First-principles data

Cr2IrRh in P4/mmm | RPA@r2SCAN (remark: doubtful: the cell and its end members may not have kept one structure) | energy of mixing from CrRh and CrIr in the P4/mmm structure 11.59 meV/atom